Hg₇As₆O₁₈ in R32
functional: DFT-r2SCAN
max(⟨me*⟩, ⟨mh*⟩): 4.50 m_e